Simulation summary

reaction Mo(N(CH3)2)* → Mo(CH3NCH2)* + H* on Mo/Si-terminated tetragonal MoSi2(110) by harmonic transition-state theory on r²SCAN+rVV10//rev-vdW-DF2 (remark: the same calculation in rev-vdW-DF2 missed its lab check on barriers; the barrier may be too low, as DFT didn't follow the whole path) => log₁₀ of the forward rate constant kf (s⁻¹) at 200 °C 7.7, log₁₀ of the forward rate constant kf (s⁻¹) at 300 °C 8.6, log₁₀ of the forward rate constant kf (s⁻¹) at 400 °C 9.2, 300 °C reverse rate constant per site at unit coverages, log10(k/s⁻¹) 11.1
Cu replacing Si at the NiSi2(111)/TiN(111) coincidence interface (Si-terminated NiSi2, Ti-terminated TiN), one solute atom per 0.88 nm², with TiN strained -2.8% and -2.8% to fit a 7:12 surface-cell match at 10.9° rotation by DFT (r2SCAN) (remark: this method missed its lab check; an idealized interface, with no sites tried inside the TiN; the conductor would break within itself first) => solute-induced change in the work of separation per solute atom in the Rice-Wang model, solute on the NiSi2 side after fracture (negative = embrittling) 0.11 eV, change in work of separation per unit area, solute on the NiSi2 fracture surface 0.02 J/m2
non-crystalline In–Ga–Zn oxide with [In]:[Ga]:[Zn] = 2:1:1, O atom (neighbours Ga at 1.89 Å (which has 3 O), Zn at 1.98 Å (4 O), In at 2.09 Å (5 O); 2.6 Å from the defect) at an O vacancy (charge 0; the missing O was bonded to 2 In and 1 Ga; nearest metals Ga at 1.6 Å, In at 1.7 Å, In at 2.2 Å, Zn at 3.8 Å and In at 3.9 Å), 1 eV broadening, energies calibrated against the measured ZnO peak by r²SCAN with half a core hole (remark: such values missed their lab check; a learned potential made the glass) => O K-edge XANES onset energy at σ = 0.25 Mb 530.68 eV, intensity-weighted mean energy of the O K-edge absorption (528–548 eV) 538.49 eV, 1st peak energy in O K-XANES (of 4 peaks) 533.3 eV, O K-edge absorption peak energy (2nd of 4 peaks) 535.5 eV, O K-edge XANES peak position (peak 3 of 4) 537.7 eV, position of the 4th of 4 absorption peaks at the O K edge 540.9 eV
amorphous In-Ga-Zn oxide (In:Ga:Zn = 2:3:1), O atom (bonded to 1 In and 2 Ga; 3.37 Å from the defect) at interstitial H (charge +1; as a hydroxyl; nearest metals Ga at 2.6 Å, Ga at 2.6 Å, In at 2.7 Å, Zn at 2.8 Å and Ga at 2.8 Å) by LAK on r²SCAN geometries (remark: such values missed their lab check; a learned potential made the glass; includes a lasting rearrangement of the glass) => ¹⁷O QCC (C_Q) 4.79 MHz
missing O atom near the interface of amorphous SiO2 with amorphous InGaZnO4, atomistic model 2, 0.5 Å into the a-InGaZnO4 from interface 2 by TASK (remark: one site in one model; a metastable level in HSE06; the glass itself may hold the carrier; the defect moves or rebonds away from this site; the same calculation in HSE06 missed its lab check) => +1/0 trap level above the valence band edge of amorphous InGaZnO4 0.13 eV
α-Al2O3 [R-3c], V on Al's site, charge +2, no free-carrier scattering, 1e20 defects/cm³, averaged over directions by r²SCAN + T-matrix and Boltzmann transport (remark: this method missed its lab check on dopants that give free carriers; the defect's scattering is probably a little low) => lattice thermal conductivity κL at 200 K 56.2 W/(m K), lattice thermal conductivity κL at 400 K 23.4 W/(m K), lattice thermal conductivity κL at 600 K 15.6 W/(m K)
hydrolytic cleavage of the Si–O bond in aqueous SiH3-OH, direct mechanism in pure water, no adduct, 3 extra explicit H2O, alternative to the lowest-energy path found by ωB97M-V/C-PCM//B3LYP-D4 (remark: this method missed its lab check) => overall free-energy barrier ΔG‡ (25 °C, largest climb from the reactants or any earlier minimum) 101.2 kJ/mol
Ga7AlAs8 [#216], arsenic-site nitrogen, ordered alloy, 16e, first shell 1 Al and 3 Ga at 2.45 Å on average, optimal growth conditions for the defect, Δμ_N = -2.01 eV, Δμ_As = 0 eV (elemental reference) by r²SCAN with HSE06 band edges (remark: not checked against measurements) => ΔEf(q = 0) with the Fermi energy at the VBM 3.05 eV, defect formation energy E^f for a mid-gap Fermi level 3.05 eV